First-principles data

## monoclinic Ag2FO (space group P2/m)
r2SCAN meta-GGA results
mean atomic volume: 14 Å3/atom